## BaMn2V2O8 (I41/acd)
r²SCAN+U and HSE06 results
electronic permittivity: 4.19
refractive index: 2.05
birefringence: 0.034
reflectance below the gap: 0.118
electronic polarisability: 21.2 Å³ per formula unit
highest polar longitudinal frequency: 894 cm-1